crystal  space group  system  theory  defect formation energy [eV]
petedunnite (CaZnSi2O6)  C2/c  neutral Si vacancy, Si-rich  r2SCAN  11.38